Formula  Symmetry  System  Functional  Remark  Result
niobium mononitride  No. 225  shear plane (111), shear direction [-1-12], remaining stresses zero  DFT-r2SCAN  in r2SCAN the structure is unstable, or nearly so, even before it's strained  normal strain εn across the shear plane at γ = 21% 8.9 %; normal strain εn across the shear plane at γ = 24.5% 10.4 %; normal strain εn across the shear plane at γ = 28% 11.7 %; normal strain εn across the shear plane at γ = 29.9% 12.3 %; normal strain εn across the shear plane at γ = 31.5% 12.7 %; normal strain εn across the shear plane at γ = 33.2% 13.1 %
germanium monotelluride  No. 160  polar rhombohedral, shear system (0001)[-12-10], other five stress components relaxed  DFT-r2SCAN  -  normal strain εn across the shear plane at γ = 1.4% 0.0 %; normal strain εn across the shear plane at γ = 3.5% 0.2 %; normal strain εn across the shear plane at γ = 4.4% 0.2 %; normal strain εn across the shear plane at γ = 5.2% 0.2 %; normal strain εn across the shear plane at γ = 5.7% -0.2 %
indium(III) phosphide  No. 216  ordered Be-for-In substitution (1 per 8 In sites), electrically neutral F-43m cell of In7BeP8, shear loading along [11-2] on (111), fully relaxed apart from the imposed shear  DFT-r2SCAN  -  normal strain εn across the shear plane at γ = 39.4% -1.9 %
Ag  Fm-3m  in shear on (111) along [-1-12], other stresses relaxed  DFT-r2SCAN  -  normal strain εn across the shear plane at γ = 1.4% 0.0 %; normal strain εn across the shear plane at γ = 3.5% 0.1 %; normal strain εn across the shear plane at γ = 7% 0.5 %; normal strain εn across the shear plane at γ = 10.5% 1.1 %
iron monoaluminide  No. 221  shear plane (112), shear direction [-1-11], remaining stresses zero  DFT-r2SCAN  a lower, probably false magnetic state was set aside; run without spin, though a magnetic state lies lower at the highest stress; past the first instability in r2SCAN  normal strain εn across the shear plane at γ = 10.5% 1.9 %; normal strain εn across the shear plane at γ = 14% 2.6 %; normal strain εn across the shear plane at γ = 17.5% 3.3 %; normal strain εn across the shear plane at γ = 21% 3.9 %; normal strain εn across the shear plane at γ = 24.5% 4.5 %; normal strain εn across the shear plane at γ = 25.6% 4.6 %
zirconium  No. 194  shear plane (0001), shear direction [1-100], remaining stresses zero  DFT-r2SCAN  -  normal strain εn across the shear plane at γ = 1.4% 0.0 %; normal strain εn across the shear plane at γ = 3.5% 0.0 %; normal strain εn across the shear plane at γ = 7% 0.1 %; normal strain εn across the shear plane at γ = 10.5% 0.2 %; normal strain εn across the shear plane at γ = 14% 0.3 %; normal strain εn across the shear plane at γ = 15.8% 0.4 %
Fe  Im-3m  in shear on (112) along [11-1], other stresses relaxed  DFT-PBEsol  past the first instability in PBEsol  normal strain εn across the shear plane at γ = 24.5% 2.2 %; normal strain εn across the shear plane at γ = 28% 2.5 %; normal strain εn across the shear plane at γ = 31.5% 2.8 %; normal strain εn across the shear plane at γ = 35% 2.9 %; normal strain εn across the shear plane at γ = 38.5% 1.9 %
copper dialuminide  No. 140  C16-type, sheared along [11-1] on the (011) plane, remaining stresses relaxed to zero  DFT-r2SCAN  -  normal strain εn across the shear plane at γ = 14% 3.1 %; normal strain εn across the shear plane at γ = 17.5% 4.5 %; normal strain εn across the shear plane at γ = 21% 5.9 %; normal strain εn across the shear plane at γ = 22.6% 6.5 %; normal strain εn across the shear plane at γ = 24.5% 7.1 %; normal strain εn across the shear plane at γ = 28% 8.1 %